Computed values

Formula & Symmetry & Case & Functional & Remark & Result \\
\hline
zinc-blende GaAs & F-43m & Bi on Ga's site, in its lowest form at each charge & HSE06 & - & change in defect formation energy at -1.5% volumetric strain under hydrostatic deformation, charge state 0 161 meV; change in defect formation energy at +1.5% volumetric strain under hydrostatic deformation, charge state 0 -157 meV; ΔE$_{form}$ (-2% biaxial strain, (001) plane, q = 0) 230 meV; ΔE$_{form}$ (+2% biaxial strain, (001) plane, q = 0) -254 meV; formation energy relative to the unstrained crystal at -1% strain under [110] uniaxial stress, defect charge 0 54 meV; formation energy relative to the unstrained crystal at +1% strain under [110] uniaxial stress, defect charge 0 -66 meV \\
Si-Ge bond breaking by H2O, with assistance from NH$_3$, in the water-solvated SiH(GeH$_3$)(OH)-GeH$_3$ cluster model of SiGe & - & 3 further explicit waters, etchant at 1 mol/L, associative path & ωB97M-V/SMD//B3LYP-D4 & this method missed its lab check; in ωB97M-V/SMD it lies below a neighboring minimum, so is no barrier from that side & relative free energy of TS2 at 25 °C (Si-Ge cleavage, separated reactants taken as zero) 39.2 kJ/mol \\
HfZrO4 & Pc & Mg on Hf's site next to Ta on Hf's site, an ordered alloy, in its lowest form at each charge & HSE06 & the supercell may bias an open shell's anisotropy; its two charges lie on unlike sites or axes; not checked against measurements & Fermi level above E$_V$ at which the stable charge state changes between -1 and -2, for a hydrostatic volume change of -1.5% 5.056 eV; Fermi level above E$_V$ at which the stable charge state changes between -1 and -2, for a hydrostatic volume change of +1.5% 4.949 eV; ε(-1/-2) − E$_{VBM}$ at -2% biaxial (001) strain 5.071 eV; ε(-1/-2) − E$_{VBM}$ at +2% biaxial (001) strain 4.945 eV; (-1/-2) charge transition level above the VBM at -1% strain under uniaxial stress along [100] 4.976 eV; (-1/-2) charge transition level above the VBM at +1% strain under uniaxial stress along [100] 5.018 eV \\
Ge-terminated Si(001)-2×1, otherwise clean & - & reaction BCl* → B* + Cl* (decomposition of an adsorbed fragment; the group's Cl moves to a surface Ge atom that is two bonds from its site) bridging the two atoms of one dimer (Ge and Ge), 2.36 nm² cell & HSE06-D3(BJ)//r2SCAN+rVV10 & not checked against measurements; the reference surface isn't in its lowest form & reaction energy (to the product, at the best site found) 0.15 eV \\
Ge-Ge scission by OH⁻(aq) (Ge model cluster: Ge(GeH$_3$)(OH)$_2$-GeH$_3$) & - & 4 further explicit waters, etchant at 1 mol/L, associative path & PBE0-D3(BJ)/SMD//B3LYP-D4 & this method missed its lab check & Gibbs free energy of the product complex relative to the separated reactants at 25 °C 10.5 kJ/mol \\
Si-O bond-breaking step in wet etching of SiO$_2$ (modeled by the Si(OH)$_2$F-OSi(OH)$_3$ cluster) by liquid water & - & 1 further explicit water, in pure water, associative path & LC-ωPBE-D3(BJ)/SMD//B3LYP-D4 & this method missed its lab check & Gibbs free energy barrier at 25 °C (largest rise from the reactants or any preceding minimum) 76.3 kJ/mol; log10 of the pseudo-first-order Eyring rate constant per bond in s⁻¹ at 25 °C in pure water -0.6 \\
cyclo[C(CH)CCCHCH(O)]* → cyclo[C(CH)CCCCH(O)]* + H* on Ir(100) & - & - & r2SCAN+rVV10//rev-vdW-DF2 & not checked against measurements & reaction energy with each species adsorbed separately 0.29 eV \\
SiH3(NMe2) adsorbed on Si(100)-(2×1), with one Br on each dimer atom & - & coverage 0.85 per nm², intact & ωB97M-V//r2SCAN+rVV10 & not checked against measurements & electronic adsorption energy ΔE$_{ads}$, exothermic negative -0.40 eV \\
monoclinic gallium oxide & - & complex formed by Mg on the Ga site and Ge on the Ga site, charge 0, on the Ga site with 4 O at 1.84 to 1.87 Å and the Ga site with 6 O at 1.94 to 2.07 Å, atom: Mg with 6 O at 1.98 to 2.12 Å, part of the defect & r2SCAN ΔSCF & such values missed their lab check, which had only other elements; the frozen core may make Mg's shifts 10 to 20% too large & Mg 2p core-level binding energy shift relative to substitutional Mg on the Ga site in charge state -1 0.44 eV; Mg 2p BE shift due to initial-state effects, relative to the Mg-on-Ga defect at q = -1 0.43 eV; final-state relaxation contribution to the Mg 2p BE shift (reference: Mg on the Ga sublattice at charge -1) 0.01 eV \\
ceria (CeO$_2$) & - & Rh on the Ce site, in the growth that favours it most, with chemical potentials relative to the elements of -0.41 eV for Rh and -8.7 eV for Ce & r2SCAN with HSE06 band edges & an unsure finite-size correction; not checked against measurements & defect formation energy of the +7 charge state for E$_F$ at the valence band edge -4.00 eV \\
cubic HfN (hafnium nitride) & Fm-3m & Os diffusing by the vacancy mechanism, on Hf's site, paired with a vacancy of Hf & r²SCAN & this method missed its lab check & E$_a$ for diffusion at constant c$_v$ 2.60 eV \\
Be/Ti co-doped rocksalt AlN with 25% Be and 25% Ti on the cation sites & - & stress-free, one quasi-random Al24Be12Ti12N48 cell & LDA & not checked against measurements & unit-cell parameter a 4.038 angstrom \\
H at an interstitial site in low-density amorphous InGaZnO$_4$, ρ = 5.53 g cm⁻³ & - & - & HISS & a learned potential made the glass; not checked against measurements; in r2SCAN it would probably ionise first at some sites & std. dev. of the lowest single-hop energy barrier over sites, H migration among metal sites, charge state -1 0.40 eV \\
β-Si$_3$N$_4$(0001), 6.0 nm⁻² NH$_2$ + 6.0 nm⁻² NH, + 2.7 nm⁻² HCl & - & one impact of a neutral 25 eV Ar atom, incident along the normal, aimed at a point 0.1 Å from the highest Si atom, on a line that passes 1.66 Å from H 4.3 Å above the top and 1.73 Å from N 3.3 Å above the top, slab at 0 K & r2SCAN molecular dynamics & not checked against measurements; the total energy wasn't well conserved; one trajectory, not a mean & exit energy of the reflected Ar 1.81 eV; reflected Ar energy as a percentage of its incident energy 7.2 % \\
amorphous In-Ga-Zn oxide (In:Ga:Zn = 3:2:1) & - & O atom (bonded to 4 In; 3.83 Å from the defect) at interstitial H (charge -1; as a hydroxyl; nearest metals Ga at 2.3 Å, In at 2.3 Å, In at 2.6 Å, In at 2.9 Å and Ga at 2.9 Å) & r²SCAN & such values missed their lab check; a learned potential made the glass; it may ionize in a larger cell; metals trap two of the electrons, and in HSE06 such forms are almost never as stable as charge +1 & C_Q(¹⁷O) -2.18 MHz; electric field gradient asymmetry parameter 0.48 \\
α-cristobalite SiO$_2$(101) with a single-silanol density of 4.9 nm⁻² & - & band of the rock of CH3 bonded to C (mixed with the skeletal bend at N bonded to two C and Hf; Hf-N stretch of N bonded to two C and Hf; the 6th highest in wavenumber of 7 such; one mode per cell) at the reacting site after the step O-H* + Hf(NEt2)4 → O-Hf(NEt2)3* + HNEt2, 1.6 nm² cell & rev-vdW-DF2 & not checked against measurements; the product may have lower forms & integrated IR absorption intensity per cell, polarised along the surface normal 1.0 km/mol \\
tetragonal Al$_3$Hf & I4/mmm & free-standing (001) nanofilm (thickness 1.99 nm), D022 structure, 9 atomic layers, both faces Al-terminated & r²SCAN & this method missed its lab check on elements' work functions & Φ 4.28 eV \\
amorphous In-Ga-O with In:Ga = 2:1 & - & O atom (bonded to 2 In and 1 Ga; 3.31 Å from the defect) at interstitial H (charge -1; as a hydroxyl; nearest metals In at 2.5 Å, In at 2.6 Å, In at 2.7 Å, Ga at 2.8 Å and Ga at 3.1 Å) & r²SCAN & not checked against measurements; a learned potential made the glass; metals trap two of the electrons, and in HSE06 such forms are almost never as stable as charge +1; includes a lasting rearrangement of the glass; without the cell's charged background, about 0.2 eV higher per unit of positive charge; with the core hole its sign may differ & initial-state O 1s binding energy relative to the average for oxygen in the defect-free film 0.08 eV; ΔE$_B$(O 1s, initial state) with respect to the same site in the defect-free cell -0.12 eV \\
monoclinic ZrO2 & P21/c & Sn on Zr's site, charge -1, spin 1/2, about C1 symmetry, nucleus: O with 2 Zr at 2.03 to 2.12 Å and 1 Sn at 2.10 Å, 2.1 Å from the atom with the most spin & DD-PBE0 on HSE06 geometries & this charge is never the stable one & a$_{iso}$(¹⁷O) -74.1 MHz; ¹⁷O anisotropic hfi parameter (A∥ − a)/2 -9.43 MHz; ¹⁷O quadrupolar coupling constant C$_Q$ -2.85 MHz; net spin within the atom's Voronoi cell 0.066 electrons \\
monoclinic hafnium oxide & P2$_1$/c & complex formed by S on the O site and Ca on the Hf site, charge +1, spin 1/2, on the O site with 3 Hf at a mean 2.08 Å, about C1 symmetry, nucleus: O with 1 S at 2.09 Å and 3 Hf at 2.15 to 2.20 Å, 2.09 Å from the atom with the most spin & HSE06 & this charge is never the stable one & integrated p spin density inside the atomic PAW sphere 0.202 electrons \\
reaction ScHCp2* → ScCp2* + H* on Al/Sc-terminated Al3Sc(111) & - & - & harmonic transition-state theory on RPBE//rev-vdW-DF2 & an adsorbate's ring lies on the surface, and has nearly left its metal & decadic logarithm of the forward rate coefficient in s⁻¹ at 200 °C 12.8; decadic logarithm of the forward rate coefficient in s⁻¹ at 300 °C 12.9; decadic logarithm of the forward rate coefficient in s⁻¹ at 400 °C 12.9 \\
reaction AlH(iPr-amd)* → AlH* + iPr-amd* on Co(0001) & - & iPr-amd: N,N'-diisopropylacetamidinate & harmonic transition-state theory on r2SCAN+rVV10//rev-vdW-DF2 & the same calculation in rev-vdW-DF2 missed its lab check on barriers; its magnetic state may differ from rev-vdW-DF2's & decadic logarithm of the forward rate coefficient in s⁻¹ at 200 °C 7.1; decadic logarithm of the forward rate coefficient in s⁻¹ at 300 °C 8.1; decadic logarithm of the forward rate coefficient in s⁻¹ at 400 °C 8.8 \\
dicobalt hexacarbonyl tert-butylacetylene adsorbed on bare rutile SnO2(110) & - & coverage 0.78 per nm², intact & r2SCAN+rVV10 & - & E$_{def}$,surf 0.09 eV; adsorbate strain energy (distortion/interaction analysis) 0.10 eV; ΔE$_{int}$ of the deformed adsorbate and slab -1.74 eV; ΔE$_c$,nl on adsorption (nonlocal dispersion term) -0.71 eV \\
amorphous mixed oxide of indium, gallium and zinc in the atomic proportions 3:1:1 & - & O atom (bonded to 2 In and 1 Zn; to 2 In and 2 Zn without the defect; 2.99 Å from the defect) at an O vacancy with one H 3.9 Å away (charge -1; as H on metal; the missing O was bonded to 2 In and 1 Zn; the metals nearest to the vacant site are Ga at 1.1 Å, Zn at 1.8 Å, Zn at 2.0 Å, In at 3.3 Å and Zn at 3.4 Å) & HSE06 on r2SCAN geometries & such values missed their lab check; a learned potential made the glass; it may ionize in a larger cell; metals trap two of the electrons, and in HSE06 such forms are almost never as stable as charge +1 & C_Q(¹⁷O) -3.89 MHz \\